DD-r²SCANH with spin-orbit coupling predicts that Rb10MoAs14O2S2I2 (P1, no. 1) has a DD-r²SCANH direct–fundamental gap difference Eg,dir − Eg of 0.00 eV.
DD-r²SCANH with spin-orbit coupling gives Ag3NSeO3 (R3c) a DD-r²SCANH direct–fundamental gap difference Eg,dir − Eg of 0.13 eV.
DD-r²SCANH with spin-orbit coupling predicts that ordered AgTe0.5S1.5 (Cc, no. 9) has a DD-r²SCANH direct–fundamental gap difference Eg,dir − Eg of 0.00 eV.
DD-r²SCANH gives AlPO4 (Pnma, no. 62) a DD-r²SCANH direct–fundamental gap difference Eg,dir − Eg of 0.00 eV.
DD-r²SCANH with spin-orbit coupling predicts that SrZr(BO3)2 (P63/m) has a DD-r²SCANH direct–fundamental gap difference Eg,dir − Eg of 0.00 eV.
DD-r²SCANH with spin-orbit coupling predicts that BaBiS2F (Pmn21, no. 31) has a DD-r²SCANH direct–fundamental gap difference Eg,dir − Eg of 0.01 eV.
DD-r²SCANH with spin-orbit coupling predicts that Sr(CF4)6(PF6)2 (R-3, no. 148) has a DD-r²SCANH direct–fundamental gap difference Eg,dir − Eg of 0.00 eV.
DD-r²SCANH with spin-orbit coupling predicts that Ca2SnS4 (P2/m, no. 10) has a DD-r²SCANH direct–fundamental gap difference Eg,dir − Eg of 0.00 eV.
DD-r²SCANH with spin-orbit coupling gives anti-Ruddlesden-Popper Ca4Sb2O (I4/mmm, no. 139) a DD-r²SCANH direct–fundamental gap difference Eg,dir − Eg of 0.30 eV.
DD-r²SCANH gives gamma-Ca2SiO4 a DD-r²SCANH direct–fundamental gap difference Eg,dir − Eg of 0.13 eV.
DD-r²SCANH with spin-orbit coupling predicts that La4SbO4I (P-1, no. 2) has a DD-r²SCANH direct–fundamental gap difference Eg,dir − Eg of 0.12 eV.
DD-r²SCANH with spin-orbit coupling predicts that YPO4 (P21/c) has a DD-r²SCANH direct–fundamental gap difference Eg,dir − Eg of 0.01 eV.